Calculated properties

underdense amorphous InGaZnO$_{4}$ of density 5.24 g/cm³, Ga atom (bonded to 4 O; 3.24 Å from the defect) at interstitial H (charge +1; as a hydroxyl; nearest metals Zn at 2.4 Å, In at 2.6 Å, In at 2.9 Å, In at 3.1 Å and Ga at 3.2 Å) | DFT-r2SCAN (remark: not checked against measurements; a learned potential made the glass; without the cell's charged background, about 0.2 eV higher per unit of positive charge; with the core hole its sign may differ) | Ga 1s BE shift (initial state only) vs. mean Ga BE of the defect-free film: 0.04 eV | initial-state contribution to the Ga 1s binding energy shift, referenced to the same atom with no defect present: 0.08 eV
Al-Sc compound Al$_{3}$Sc (Pm$\bar{3}$m), L1_2 structure, uniaxial tension along [110], all other stress components relaxed | DFT-PBEsol (remark: not checked against measurements) | engineering tensile strain at peak stress: 17.5 %
diamond-cubic Ge (Fd-3m), B on Ge's site next to interstitial H, at the measured lattice, charge 0, C3v symmetry, local vibrational mode: the 3rd highest of 4 | DFT-r2SCAN (remark: less sure, as it changed much in a smaller cell) | fraction of the mode's kinetic energy localized on the defect's B atom: 0.90 | fraction of the mode's kinetic energy localized on the defect's H atom: 0.03 | fraction of the mode's kinetic energy on a Ge atom 1.74 Å from the defect's H atom: 0.03 | tilt of the defect B atom's oscillation direction away from ⟨111⟩: 2 degrees
CH$_{3}$C/Mo(321), surface cell area 1.11 nm² | optB88-vdW//rev-vdW-DF2 | average formation energy per adsorbate at a coverage of 0.9 nm⁻², relative to gas-phase CH$_{4}$ and H$_{2}$: 0.95 eV | average formation energy per adsorbate at a coverage of 2.7 nm⁻², relative to gas-phase CH$_{4}$ and H$_{2}$: 0.89 eV | average formation energy per adsorbate at a coverage of 4.5 nm⁻², relative to gas-phase CH$_{4}$ and H$_{2}$: 0.88 eV | average formation energy per adsorbate at a coverage of 5.4 nm⁻², relative to gas-phase CH$_{4}$ and H$_{2}$: 0.88 eV | average formation energy per adsorbate at a coverage of 7.2 nm⁻², relative to gas-phase CH$_{4}$ and H$_{2}$: 1.01 eV | average formation energy per adsorbate at a coverage of 9.0 nm⁻², relative to gas-phase CH$_{4}$ and H$_{2}$: 1.23 eV
non-crystalline SiCN hydrogenated to 39 at.% H (cell formula Si$_{36}$N$_{22}$C$_{28}$H$_{54}$), one NH3 molecule | transition-state theory on r2SCAN+rVV10 (remark: not checked against measurements; the glass is a bond-switching model; may hold only below about 10^4 Pa; uncertain by an order of magnitude or more; a real film may be far more permeable; in some cells a lower path may be missing) | base-10 logarithm of the dilute-gas permeability P in mol/(m s Pa) at 25 °C, median across 5 cells: -20.1
gas-phase dissociative electron attachment e⁻ + Bi(vinyl)3 → Bi(vinyl)2 + C2H3⁻ | ωB97M-V//ωB97X-D3(BJ) (remark: not checked against measurements) | thermodynamic threshold energy at 0 K: 1.70 eV
amorphous TiO2 with 4.1 OH per nm², TiCl4 adsorbed on a full inhibitor layer of acetic acid (bound by AcOH + OH* → C2H3O2* + H2O; 4.1 per nm²), less one molecule per cell,, 1.46 nm² cell | transition-state theory on r2SCAN+rVV10 (remark: not checked against measurements; one patch of a glass that a learned potential made; with estimated vibrations) | Arrhenius E$_{a}$ for molecular desorption at 250 °C: 0.81 eV | log10(A$_{des}$ / s⁻¹) for molecular desorption at 250 °C: 17.5 | log10 k$_{des}$ (k$_{des}$ in s⁻¹) for desorption of the intact molecule at 150 °C: 7.8 | log10 k$_{des}$ (k$_{des}$ in s⁻¹) for desorption of the intact molecule at 250 °C: 9.7 | log10 k$_{des}$ (k$_{des}$ in s⁻¹) for desorption of the intact molecule at 350 °C: 11.0
amorphous In-Ga-Zn oxide (In:Ga:Zn = 5:1:6), Zn atom (neighbours O at 1.96, 1.97, 2.14, 2.14 and 2.15 Å; nearest metal Zn at 2.85 Å; 4.08 Å from the defect) at interstitial H (charge 0; as H on metal; nearest metals Zn at 1.7 Å, Zn at 1.7 Å, In at 3.0 Å, Ga at 3.3 Å and Zn at 3.7 Å) | LAK on r2SCAN geometries (remark: a learned potential made the glass; the structure isn't a minimum in HSE06; the isotropic part lacks core polarization; this form is never the stable one in HSE06) | Fermi contact term a$_{iso}$ for ⁶⁷Zn: -12.9 MHz | ⁶⁷Zn HFC tensor principal value of least magnitude: -9.8 MHz | principal ⁶⁷Zn hyperfine coupling constant of intermediate magnitude: -12.3 MHz | largest-magnitude principal value of the ⁶⁷Zn hyperfine tensor: -16.6 MHz
sphalerite ZnTe, Hf$_{Zn}$ | r2SCAN+rVV10 (remark: this charge state isn't settled) | Bader charge on Hf for defect charge state q = 0: 1.33 e
AuAl2 (Fm-3m), interstitial O | PBEsol + defect scattering theory (remark: not checked against measurements; spin-orbit coupling would change it) | residual resistivity per atomic percent in the dilute limit: 11.6 μΩ cm per at.%
sinoite (Si$_{2}$ON$_{2}$), Y$_{Si}$, each chemical potential set to the energy per atom of the pure element | DFT-HSE06 (remark: a hybrid suits this metal reservoir poorly; not checked against measurements) | defect formation energy E^f for a mid-gap Fermi level: 1.29 eV | lowest-formation-energy charge state at midgap: -1 e | formation energy in the +3 charge state with the Fermi level at the valence band maximum: 1.67 eV | formation energy in the 0 charge state with the Fermi level at the valence band maximum: 3.58 eV | formation energy in the -1 charge state with the Fermi level at the valence band maximum: 4.59 eV
an isolated pair of neutral N and Tc atoms, lowest electronic state found, head-on collision, by centre-of-mass energy | scalar-relativistic ωB97M-V (remark: not checked against measurements) | closest-approach distance at 1 eV: 1.254 angstrom | closest-approach distance at 3 eV: 1.218 angstrom | closest-approach distance at 10 eV: 1.129 angstrom | closest-approach distance at 30 eV: 0.994 angstrom | closest-approach distance at 100 eV: 0.809 angstrom | closest-approach distance at 300 eV: 0.627 angstrom
CH2CC adsorbed on Al-terminated RuAl(100) precovered with 1.9 tmm per nm², 1.07 nm² cell, tmm: trimethylenemethane | rev-vdW-DF2 | closest C(ads)–Al(surf) contact: 2.01 angstrom | longest intra-adsorbate C-C bond length: 1.42 angstrom | r(C–H) within the adsorbate: 1.10 angstrom
ZrO$_{2}$:Ce (Pca2₁, Ce on 12.5% of cation sites), (001) film, in-plane biaxial strain -2%, a single quasi-random Zr$_{28}$Ce$_{4}$O$_{64}$ configuration | r2SCAN+rVV10 | average Bader charge of Ce: 2.41 e | average Bader charge of Zr: 2.69 e | average Bader charge of O: -1.33 e
α-AlF$_{3}$(01$\bar{1}$2) carrying one AlF$_{3}$ adspecies, reaction Al(HCOO)* + 2 F* → AlF2(HCOO)(g) at the added Al atom (originally bonded to 5 F), 1.92 nm² surface cell | RPBE//r2SCAN+rVV10 (remark: not checked against measurements; a state may be metastable) | ΔE$_{des}$ of the etch product: 1.51 eV
rhombohedral AlLaO$_{3}$ (R$\bar{3}$c), v$_{Al}$–v$_{O}$ complex, lowest-energy configuration for each charge state | DFT-HSE06 (remark: rough, as the host's stress is far from linear; not checked against measurements) | ∂(ε(-2/-3) − E$_{VBM}$)/∂P: 13 meV/GPa | pressure coefficient of the (-2/-3) transition level relative to the conduction band, as depth below the CBM: -22 meV/GPa
e + BBr$_{2}$ → Br + BBr+ + 2e (dissociative ionization, gas phase) | B2GP-PLYP-D3(BJ)//ωB97X-D3(BJ) (remark: not checked against measurements) | thermodynamic threshold energy at 0 K: 12.34 eV
fluorinated rutile GeO2(110), with 5.6 terminal F and 5.6 bridging F per nm², band of the Ge-F stretch of F bonded to Ge (6 modes per cell), cell area 1.1 nm² | r2SCAN+rVV10 (remark: such values missed their lab check in r2SCAN+rVV10) | intensity-weighted ⟨ν̃_harm⟩: 747 1/cm
α-cristobalite SiO$_{2}$(101) surface with 4.9 single silanol groups/nm², reaction O-AlMe(OiPr)* + NH2 → O-Al(OiPr)(CH2)* + NH3 (hydrogen abstraction by a radical; following O-H* + AlMe2(OiPr) → O-AlMe(OiPr)* + CH4; the grafted Al is bonded to one O and one OH of the surface), 1.63 nm² supercell | r2SCAN+rVV10 | E$_{HOMO}$ (slab, vs. vacuum, after reaction, any gas product removed): -5.84 eV | energy of the slab's lowest unoccupied state relative to the vacuum level after reaction and removal of any gas-phase product: -2.70 eV | reaction-induced change in the cell's outward surface dipole, with any gaseous byproduct removed, relative to the surface before the step: 0.01 e Å
aqueous-phase conversion of [WO$_{2}$F$_{2}$(OH)(H$_{2}$O)]⁻ to [WO$_{2}$F$_{2}$(OH)$_{2}$]²⁻ with release of H⁺ | PBE0-D3(BJ)/SMD//B3LYP-D4 with 12 explicit outer waters (remark: the same calculation in ωB97M-V/SMD missed its lab check; the method's mean absolute error on like measurements is 2.2 log units; a structure keeps a stray imaginary mode) | pK_a at 25 °C: 5.9
Cu(111) (bare) versus SiOCH, represented by methylated amorphous SiO$_{2}$ with 2.8 Si–CH$_{3}$ and 1.4 OH per nm², initial uptake of bis(ethylcyclopentadienyl)ruthenium after the inhibitor (dimethylamino)trimethylsilane (100 Pa; a full layer wherever it stays), P$_{prec}$ = 10 Pa | transition-state theory on optB88-vdW//r2SCAN+rVV10 (no better than guessing on published processes) (remark: r2SCAN+rVV10 missed its lab check on sticking probabilities; first steps on ideal surfaces, not a film's selectivity; one patch of a glass that a learned potential made; the limits are for a further step that takes 1 s or no time; the slab may have a lower form; this approach missed its lab check on selectivity; uptake on Cu(111) may be too high) | lower limit of log_10[R$_{uptake}$(Cu(111))/R$_{uptake}$(SiOCH)] at 150 °C: 19.4 | lower limit of log_10[R$_{uptake}$(Cu(111))/R$_{uptake}$(SiOCH)] at 250 °C: 14.8 | lower limit of log_10[R$_{uptake}$(Cu(111))/R$_{uptake}$(SiOCH)] at 350 °C: 11.8 | log10(uptake rate on Cu(111) / uptake rate on SiOCH) at 150 °C, upper limit: 24.5 | log10(uptake rate on Cu(111) / uptake rate on SiOCH) at 250 °C, upper limit: 18.1 | log10(uptake rate on Cu(111) / uptake rate on SiOCH) at 350 °C, upper limit: 14.6
SiH2Cl2 adsorbed on Ni-terminated δ-Ni2Si(100) (axes b < a < c) precovered with 2.9 CH2CHCH2 per nm², surface cell area 1.05 nm² | rev-vdW-DF2 (remark: the layer rearranges into a higher form than its reference, and a lower one may exist) | Bader charge on the adsorbate (net): -0.22 e | ΔΦ$_{ads}$: 0.33 eV | ω$_{max}$ of the adsorbate (harmonic): 1660 1/cm
gas-phase dissociation InCl2(OSiMe3) → InCl(OSiMe3) + Cl | ωB97M-V//ωB97X-D3(BJ) (remark: not checked against measurements) | bond dissociation energy (BDE) at 0 K: 3.78 eV
clean (100)-oriented tungsten surface, one impact of a neutral 15 eV He atom, incidence ⊥ surface, top-layer W 1.19 Å off the incident axis, another W 1.11 Å off it at depth 1.5 Å, slab T = 0 K, depth from the top host atom (+ below, − above) | r2SCAN molecular dynamics (remark: one trajectory, not a mean) | r(projectile–nearest atom) at t = 16.6 fs: 1.30 angstrom | r(projectile–nearest atom) at t = 20.6 fs: 1.57 angstrom | r(projectile–nearest atom) at t = 23.9 fs: 1.22 angstrom | r(projectile–nearest atom) at t = 24.5 fs: 1.25 angstrom | r(projectile–nearest atom) at t = 33 fs: 1.78 angstrom | r(projectile–nearest atom) at t = 40.7 fs: 2.86 angstrom
single Ti atom on freestanding monolayer 1H-MoSe$_{2}$ with one Mo and its six coordinating Se atoms removed, at its adsorption site | r2SCAN+rVV10 | Bader effective charge of Ti, positive for electron loss: 1.44 e | Hirshfeld magnetic moment of Ti: 0.06 μB | total spin magnetic moment: 2 μB | minimum Ti–Se separation: 2.56 angstrom | minimum Ti–Mo separation: 3.02 angstrom
bimolecular surface reaction of IrCl(CO)$_{3}$ and Si(CH$_{3}$)$_{3}$ adsorbates to Ir(CO)$_{3}$ and SiCl(CH$_{3}$)$_{3}$ adsorbates on the (111) face of iridium | optB88-vdW//rev-vdW-DF2 (remark: this method puts whole depositions too far uphill) | ΔE of reaction with adsorbates at infinite separation: 0.47 eV
single potassium adatom on suspended monolayer HfS$_{2}$ (1T polytype) without defects, adsorption configuration, supercell of 48 atoms excluding the adatom | HSE06+rVV10 on r2SCAN+rVV10 geometries (remark: the spin state depends on the k-mesh) | HOMO level, with the atom-side vacuum level as zero: -3.97 eV | lowest unoccupied eigenvalue aligned to the electrostatic vacuum potential on the atom's side: -3.72 eV
gaseous Si2HCl5, name: pentachlorodisilane | binary-encounter-Bethe (BEB) theory on Hartree-Fock orbitals with an ωB97M-V threshold (remark: not checked against measurements) | total ionization cross section at an incident electron energy of 100 eV: 19.3 Å² | total ionization cross section at an incident electron energy of 200 eV: 14.9 Å² | total ionization cross section at an incident electron energy of 500 eV: 8.50 Å² | total ionization cross section at an incident electron energy of 1000 eV: 5.09 Å²
Au (Fm-3m), interstitial S | DFT-PBEsol (remark: not checked against measurements; may not be converged with the cell's size) | site energy of S relative to its most favourable site, E$_{f}$ − E$_{f}$,min: 1.34 eV
[WO(OH)(H₂O)₄]²⁺ complex in water, geometry: octahedral, multiplicity: 2 | B3LYP-D4/C-PCM with 12 explicit outer waters | average W–O distance to the oxo ligands: 1.715 angstrom | average tungsten–hydroxide bond distance: 1.938 angstrom | mean W–O(aqua) distance: 2.135 angstrom | mean count of donated hydrogen bonds to outer-sphere water: 8.3 | average number of solute–outer water hydrogen bonds with the solute as acceptor: 1.7
Si₂N dangling-bond center near the Si(001)–Si$_{2}$N$_{2}$O interface after H addition, at a depth of 0.4 Å in amorphous Si$_{2}$N$_{2}$O from interface 1 | DFT-r2SCAN (remark: one site in one model; the defect moves or rebonds away from this site; a lower structure may be missing; not checked against measurements) | ΔE$_{pass}$ (molecular H$_{2}$ reference, E$_{F}$ at Si midgap, negative if exothermic): -0.64 eV
hydroxylated monoclinic HfO$_{2}$($\bar{1}$11) with 2.3 terminal and 2.3 bridging OH/nm², reaction O-H* + SiH2(NEt2)2 → O-SiH2(NEt2)* + HNEt2 (first ligand exchange), 1.31 nm² surface cell | r2SCAN+rVV10 (remark: the reference surface relaxed to a lower form) | transition-state interatomic distance of the H–N bond made in the reaction: 1.35 angstrom | transition-state interatomic distance of the Si–O bond made in the reaction: 1.77 angstrom | d(O–H) at the TS (bond cleaved): 1.17 angstrom | d(Si–N) at the TS (bond cleaved): 1.83 angstrom | lower bound on the imaginary frequency of the transition state: 567 1/cm